We ran r2SCAN on the Co-Al compound CoAl (space group Pm-3m) (under (112)[-1-11] shear, all other stress components relaxed) and found that its shear modulus (at small strain) is 125 GPa.